{"formula": "rearranged form of bare C54-TiSi2(001), after adsorbing 11.5 O per nm²", "case": "reaction 1/2 O2(g) → O(surface), 1.57 nm² cell", "xc": "rev-vdW-DF2//r2SCAN+rVV10", "remark": "not checked against measurements; a rebuilt layer, which a real surface needn't reach; r2SCAN+rVV10's magnetism here may be an artefact", "mean reaction energy (from zero up to this coverage) [eV]": -4.04, "mean reaction energy (from 7.7 per nm² up to this coverage) [eV]": -4.01}
{"formula": "monoclinic HfO2", "sg": "P21/c", "case": "S on O's site next to interstitial H, on the O site with 3 Hf neighbours at a mean 2.08 Å, net spin 1 μB at charge 0 and 0 μB at charge -1", "xc": "DD-r2SCAN", "remark": "one charge is never the lowest (negative U)", "transition level above valence band (0/-1) [eV]": 3.25, "transition level below conduction band (0/-1) [eV]": 3.33}